{"formula": "ordered NaMg₀.₅Hg₀.₅F₃", "sg": "R3", "xc": "r²SCAN+SOC", "ΔE_f [eV/atom]": -2.80}